Computed values

- the reaction Ru(Me-amd)2(CO)2* + O* → Ru(Me-amd)2(CO)* + CO2* on Ru(10-11), Me-amd: N,N'-dimethylacetamidinate: optB88-vdW//rev-vdW-DF2 (remark: this method puts whole depositions too far uphill) ΔE_rxn (species adsorbed separately) 0.40 eV